* AgZn2I5 [P1]: DFT-PBEsol (remark: doubtful: it relaxed to a cell whose proportions differ from the given one's by over 8%) computed E_gap 2.37 eV
* InGa3P3As [R3m], -1.5% biaxial strain in the (0001) plane, other dimensions held: vdW-DF-cx computed E_gap 0.48 eV
* Re2NiSn3 [Cmmm]: hybrid DFT (HSE06) computed E_gap 0.00 eV
* Sn3Ge2Si3 [P3m1], at 1 GPa: GFN1-xTB (tight binding) (remark: without LO-TO splitting) highest phonon wavenumber at q = 0 (without LO–TO splitting) 374 1/cm
* Co3GeAl2 [P4/mmm]: hybrid DFT (HSE06) computed E_gap 0.00 eV
* ordered AlP0.25As0.75 [Amm2], at 6 GPa: DFT (r2SCAN) computed lowest direct band-gap energy E_dir 1.641 eV
* ordered Mg0.2Cd0.2Hg0.6S [R3m]: TASK computed lowest direct band-gap energy E_dir 1.147 eV
* Lu3Zr [Pm-3m], on the lattice of Sc3Zr: DFT (r2SCAN) average nearest-neighbor distance ⟨d_NN⟩ 3.245 Å, mean Lu-site bond distance (CN = 12) 3.245 Å
* TiZnNi6 [Cmmm], on the lattice of ZrTiNi6: SOGGA electronic density of states near the Fermi level (within about 0.2 eV) 1.325 states/eV per atom, spin polarization around the Fermi energy -26.19 %, highest spin magnetic moment among all atomic sites 0.183 Bohr magnetons
* RbSnH [P2_1/m]: DFT (r2SCAN) (remark: without LO-TO splitting) highest phonon wavenumber at q = 0 (without LO–TO splitting) 1534 1/cm
* CdGa4P4Se [R3m], -1% uniaxial strain along [0001]: DFT-PBEsol strain energy E_s 0.969 meV/atom, uniaxial tensile stress (negative in compression) -1.444 GPa
* Be5Ti [P6/mmm]: PET-OMAD-S (machine-learned potential) G_H 105.3 GPa, E_Hill 243.3 GPa, second-order elastic constant C11 228.7 GPa, second-order elastic constant C12 82.67 GPa, second-order elastic constant C13 39.55 GPa, second-order elastic constant C33 277.8 GPa
* Li2LaAlO4 [I-42m]: r2SCAN+D3(BJ)-ATM volume 11.1 Å3/atom
* MgGa4 [I4/m]: DFT-PBEsol volume 17.9 Å3/atom
* InGa3As2Bi2 [Amm2]: AM05 electronic density of states near the Fermi level (within about 0.2 eV) 0.076 states/eV per atom
* WTiN [P2/m]: PET-OMAD-S (machine-learned potential) formation energy per atom -0.86 eV per atom
* Ta2PdAu3 [P4mm]: DFT-PBEsol (remark: doubtful: the cell is unstable against strain in DFT) second-order elastic constant C11 197.5 GPa, second-order elastic constant C12 272.8 GPa, second-order elastic constant C13 175.8 GPa, second-order elastic constant C33 347.9 GPa, second-order elastic constant C44 95.90 GPa
* ordered BiSI0.75Cl0.25 [Cm]: PBEsol+D3(BJ) electron effective mass 0.59 m_0
* Sc3Ni2Zn [P4/mmm], -2.4% biaxial strain in the (100) plane: DFT-PBEsol electronic density of states near the Fermi level (within about 0.2 eV) 0.636 states/eV per atom, strain energy E_s 8.930 meV/atom, average in-plane stress (tensile positive) -3.428 GPa
* Li2BaCaSb2 [P-3m1]: optB88-vdW volume 27.9 Å3/atom
* ordered RbBr0.75I0.25 [Cmmm]: BEEF-vdW formation energy per atom -1.91 eV per atom
* GaAl2As3 [I-4m2], -1% uniaxial strain along [001]: DFT (r2SCAN) volume 22.8 Å3/atom
* ZrS2 (zirconium disulphide) [R-3m], +3% biaxial strain in the (0001) plane: r2SCAN+rVV10 computed E_gap 1.15 eV [experiment: unstrained ZrS2 (1T, P-3m1): band gap = 1.68 eV]
* TaVNi6 [Cmmm], +3% uniaxial strain along [100], other dimensions held: DFT-PBEsol (remark: without LO-TO splitting) highest phonon wavenumber at q = 0 (without LO–TO splitting) 275 1/cm
* Fr6Se2IBr [P-6m2]: AM05 electron effective mass 0.30 m_0
* La2PtGa [P4/mmm]: DFT-PBEsol (remark: doubtful) electronic density of states near the Fermi level (within about 0.2 eV) 0.611 states/eV per atom
* Nb3Co2Cu [P-3m1], +2% uniaxial strain along [11-20]: MACE-MPA-0 (machine-learned potential) strain energy E_s 2.647 meV/atom, uniaxial tensile stress (negative in compression) 2.943 GPa
* RuCo2Ga [Fm-3m]: DFT (r2SCAN) mass density 9.640 g cm⁻³, average nearest-neighbor distance ⟨d_NN⟩ 2.528 Å, cell length a 5.837 Å, mean Ru-site bond distance (CN = 8) 2.528 Å
* SnSi5 [P3m1]: DFT (LDA) formation energy per atom 0.10 eV per atom
* CsAgMgTe2 [I-4m2]: mBEEF computed E_gap 2.29 eV
* ordered Ba3In0.5Ga0.5O5 [I-42m], -1.5% biaxial strain in the (001) plane: DFT (r2SCAN) (remark: without LO-TO splitting) highest phonon wavenumber at q = 0 (without LO–TO splitting) 629 1/cm
* ordered In0.4Al0.4Ga0.2P0.8As0.2 [Imm2]: MVS (remark: doubtful) electron effective mass 0.38 m_0